{"compound": "lead metagermanate", "space_group": "R-3", "method": "r2SCAN", "⟨mh*⟩ (r²SCAN) [mₑ]": 1.22, "conduction-band density of states effective mass [mₑ]": 3.12, "effective electron mass mn* in the direction of lowest mass [mₑ]": 0.78, "electron effective mass in the heaviest direction [mₑ]": 1.52, "vertical energy gap from the conduction band edge to the next band up [eV]": 1.05, "m*_DOS,h [mₑ]": 1.29}
{"compound": "Sr2CaWO6", "space_group": "I4/m", "method": "a calculation of effective masses (r2SCAN on HSE06's structure, without spin-orbit coupling)", "⟨mh*⟩ (r²SCAN) [mₑ]": 4.83, "conduction-band density of states effective mass [mₑ]": 2.08, "effective electron mass mn* in the direction of lowest mass [mₑ]": 0.68, "electron effective mass in the heaviest direction [mₑ]": 1.38, "vertical energy gap from the conduction band edge to the next band up [eV]": 1.05, "m*_DOS,h [mₑ]": 15.91}
{"compound": "YCd2GaS4", "space_group": "P-3m1", "method": "a calculation of effective masses (r2SCAN on HSE06's structure, without spin-orbit coupling)", "⟨mh*⟩ (r²SCAN) [mₑ]": 0.93, "conduction-band density of states effective mass [mₑ]": 0.25, "effective electron mass mn* in the direction of lowest mass [mₑ]": 0.20, "electron effective mass in the heaviest direction [mₑ]": 0.43, "vertical energy gap from the conduction band edge to the next band up [eV]": 1.50, "m*_DOS,h [mₑ]": 3.65}
{"compound": "cubic perovskite strontium germanate", "method": "a calculation of effective masses (r2SCAN on HSE06's structure, without spin-orbit coupling)", "⟨mh*⟩ (r²SCAN) [mₑ]": 1.71, "conduction-band density of states effective mass [mₑ]": 0.19, "effective electron mass mn* in the direction of lowest mass [mₑ]": 0.19, "electron effective mass in the heaviest direction [mₑ]": 0.19, "vertical energy gap from the conduction band edge to the next band up [eV]": 5.00, "m*_DOS,h [mₑ]": 4.73}
{"compound": "Ac2ZnO4", "space_group": "I4/mmm", "method": "a calculation of effective masses (r2SCAN on HSE06's structure, without spin-orbit coupling)", "⟨mh*⟩ (r²SCAN) [mₑ]": 0.71, "conduction-band density of states effective mass [mₑ]": 0.51, "effective electron mass mn* in the direction of lowest mass [mₑ]": 0.44, "electron effective mass in the heaviest direction [mₑ]": 0.72, "vertical energy gap from the conduction band edge to the next band up [eV]": 1.51, "m*_DOS,h [mₑ]": 2.11}
{"compound": "LuCd2InS4", "space_group": "P-3m1", "method": "a calculation of effective masses (r2SCAN on HSE06's structure, without spin-orbit coupling)", "⟨mh*⟩ (r²SCAN) [mₑ]": 1.01, "conduction-band density of states effective mass [mₑ]": 0.21, "effective electron mass mn* in the direction of lowest mass [mₑ]": 0.20, "electron effective mass in the heaviest direction [mₑ]": 0.28, "vertical energy gap from the conduction band edge to the next band up [eV]": 1.76, "m*_DOS,h [mₑ]": 3.79}
{"compound": "CaCu2O2", "space_group": "I41/amd", "method": "a calculation of effective masses (r2SCAN on HSE06's structure, without spin-orbit coupling)", "⟨mh*⟩ (r²SCAN) [mₑ]": 1.76, "conduction-band density of states effective mass [mₑ]": 0.28, "effective electron mass mn* in the direction of lowest mass [mₑ]": 0.25, "electron effective mass in the heaviest direction [mₑ]": 0.40, "vertical energy gap from the conduction band edge to the next band up [eV]": 0.32, "m*_DOS,h [mₑ]": 3.21}
{"compound": "Mg3GaN3", "space_group": "R3m", "method": "a calculation of effective masses (r2SCAN on HSE06's structure, without spin-orbit coupling)", "⟨mh*⟩ (r²SCAN) [mₑ]": 4.10, "conduction-band density of states effective mass [mₑ]": 0.19, "effective electron mass mn* in the direction of lowest mass [mₑ]": 0.18, "electron effective mass in the heaviest direction [mₑ]": 0.21, "vertical energy gap from the conduction band edge to the next band up [eV]": 2.76, "m*_DOS,h [mₑ]": 9.25}
{"compound": "cubic lithium antimonide", "method": "a calculation of effective masses (r2SCAN on HSE06's structure, without spin-orbit coupling)", "⟨mh*⟩ (r²SCAN) [mₑ]": 0.36, "conduction-band density of states effective mass [mₑ]": 0.81, "effective electron mass mn* in the direction of lowest mass [mₑ]": 0.36, "electron effective mass in the heaviest direction [mₑ]": 0.36, "vertical energy gap from the conduction band edge to the next band up [eV]": 2.34, "m*_DOS,h [mₑ]": 2.76}
{"compound": "CaZn2P2", "space_group": "P-3m1", "method": "a calculation of effective masses (r2SCAN on HSE06's structure, without spin-orbit coupling)", "⟨mh*⟩ (r²SCAN) [mₑ]": 0.39, "conduction-band density of states effective mass [mₑ]": 1.20, "effective electron mass mn* in the direction of lowest mass [mₑ]": 0.25, "electron effective mass in the heaviest direction [mₑ]": 1.32, "vertical energy gap from the conduction band edge to the next band up [eV]": 2.11, "m*_DOS,h [mₑ]": 0.72}
{"compound": "rosiaite-type lead metaantimonate", "method": "a calculation of effective masses (r2SCAN on HSE06's structure, without spin-orbit coupling)", "⟨mh*⟩ (r²SCAN) [mₑ]": 0.73, "conduction-band density of states effective mass [mₑ]": 0.42, "effective electron mass mn* in the direction of lowest mass [mₑ]": 0.38, "electron effective mass in the heaviest direction [mₑ]": 0.58, "vertical energy gap from the conduction band edge to the next band up [eV]": 2.88, "m*_DOS,h [mₑ]": 1.16}
{"compound": "Li4Zn3O5", "space_group": "C2", "method": "a calculation of effective masses (r2SCAN on HSE06's structure, without spin-orbit coupling)", "⟨mh*⟩ (r²SCAN) [mₑ]": 1.99, "conduction-band density of states effective mass [mₑ]": 0.42, "effective electron mass mn* in the direction of lowest mass [mₑ]": 0.42, "electron effective mass in the heaviest direction [mₑ]": 0.44, "vertical energy gap from the conduction band edge to the next band up [eV]": 4.44, "m*_DOS,h [mₑ]": 2.00}
{"compound": "ordered Mg0.5Zn0.5O", "space_group": "P4/mmm", "method": "a calculation of effective masses (r2SCAN on HSE06's structure, without spin-orbit coupling)", "⟨mh*⟩ (r²SCAN) [mₑ]": 0.92, "conduction-band density of states effective mass [mₑ]": 0.27, "effective electron mass mn* in the direction of lowest mass [mₑ]": 0.27, "electron effective mass in the heaviest direction [mₑ]": 0.27, "vertical energy gap from the conduction band edge to the next band up [eV]": 5.00, "m*_DOS,h [mₑ]": 2.68}
{"compound": "thallium tellurite", "space_group": "P3", "method": "a calculation of effective masses (r2SCAN on HSE06's structure, without spin-orbit coupling)", "⟨mh*⟩ (r²SCAN) [mₑ]": 0.73, "conduction-band density of states effective mass [mₑ]": 1.71, "effective electron mass mn* in the direction of lowest mass [mₑ]": 0.58, "electron effective mass in the heaviest direction [mₑ]": 1.52, "vertical energy gap from the conduction band edge to the next band up [eV]": 1.55, "m*_DOS,h [mₑ]": 0.74}
{"compound": "ThSn2O4", "space_group": "I4/mmm", "method": "a calculation of effective masses (r2SCAN on HSE06's structure, without spin-orbit coupling)", "⟨mh*⟩ (r²SCAN) [mₑ]": 0.81, "conduction-band density of states effective mass [mₑ]": 0.32, "effective electron mass mn* in the direction of lowest mass [mₑ]": 0.28, "electron effective mass in the heaviest direction [mₑ]": 0.35, "vertical energy gap from the conduction band edge to the next band up [eV]": 3.03, "m*_DOS,h [mₑ]": 2.78}
{"compound": "tetragonal double perovskite Sr2CdWO6", "method": "a calculation of effective masses (r2SCAN on HSE06's structure, without spin-orbit coupling)", "⟨mh*⟩ (r²SCAN) [mₑ]": 3.82, "conduction-band density of states effective mass [mₑ]": 5.10, "effective electron mass mn* in the direction of lowest mass [mₑ]": 2.46, "electron effective mass in the heaviest direction [mₑ]": 3.70, "vertical energy gap from the conduction band edge to the next band up [eV]": 0.19, "m*_DOS,h [mₑ]": 9.20}